DFT results

## CaFe2O4-type SrY2O4
r²SCAN with the gap of HSE06, with independent particles results
highest principal refractive index at 450 nm: 1.98

## Y3AlO6 (space group Cmc21)
r²SCAN with the gap of HSE06, with independent particles results
highest principal refractive index at 450 nm: 1.92

## CsNa2BN2 (space group I4/mmm)
r²SCAN with the gap of HSE06, with independent particles results
highest principal refractive index at 450 nm: 2.06

## LiSnCl3 (space group R3c)
r²SCAN with the gap of HSE06, with independent particles results
highest principal refractive index at 450 nm: 2.00